DFT results

[DFT (PBEsol)] Hf2O (hafnium oxide) [No. 162], (0001) surface: work function = 4.03 eV
[DFT (LDA)] Mo3C2 (molybdenum carbide) [No. 12], (130) surface: work function = 4.58 eV
[DFT (r2SCAN)] NbGe2 (niobium germanide) [No. 63], (021) surface: work function = 4.64 eV
[DFT (r2SCAN)] LaY2C6 [C2/m], (112) surface: work function = 2.37 eV
[DFT (r2SCAN)] Mn3Ni2Cu intermetallic [No. 164], (10-13) surface: work function = 4.25 eV
[DFT (r2SCAN)] LiCu2Sn intermetallic [No. 225], (110) surface: work function = 4.21 eV
[r2SCAN+rVV10] SnTe2 [P-3m1], (01-13) surface: work function = 5.00 eV
[DFT (r2SCAN)] (10-10)-oriented NiAs-type PtBi surface [No. 194]: work function = 4.16 eV
[DFT (r2SCAN)] (101)-oriented marcasite-type OsSb2 surface: work function = 4.78 eV
[DFT (r2SCAN)] WTc3 intermetallic [No. 131], (201) surface: work function = 4.51 eV
[DFT (r2SCAN)] Co3Ni7 intermetallic [No. 12], (11-2) surface: work function = 4.95 eV
[DFT (r2SCAN)] Hf6InSb (hafnium indium antimonide) [No. 200], (221) surface: work function = 3.72 eV
[DFT (r2SCAN)] Rh3Sn2Bi intermetallic [No. 191], (11-22) surface: work function = 4.50 eV
[DFT (PBEsol)] CrTaN2 (chromium tantalum nitride) [No. 194], (10-14) surface: work function = 3.99 eV
[DFT (LDA)] Rb3Au3Zn4 intermetallic [No. 164], (11-26) surface: work function = 3.14 eV
[DFT (r2SCAN)] CuIn8O8 (copper indium oxide) [No. 225], (331) surface: work function = 3.93 eV
[DFT (r2SCAN)] Pd5GaAs (palladium gallium arsenide) [No. 123], (001) surface: work function = 5.23 eV
[DFT (r2SCAN)] RuB (ruthenium boride) [No. 194], (11-22) surface: work function = 4.99 eV
[r2SCAN+rVV10] LiPt2 intermetallic [No. 166], (0001) surface: work function = 5.90 eV
[r2SCAN+rVV10] Ba4O3 (barium oxide) [No. 166], (0001) surface: work function = 3.52 eV
[DFT (r2SCAN)] Y2Re3In intermetallic [No. 166], (0001) surface: work function = 3.31 eV
[DFT (r2SCAN)] LiZnGa [P63/mmc], (10-12) surface: work function = 3.91 eV
[DFT (r2SCAN)] Sr21Nd6O26 (strontium neodymium oxide) [No. 139], (001) surface: work function = 2.96 eV
[DFT (r2SCAN)] L10 NiCu [P4/mmm], (100) surface: work function = 4.50 eV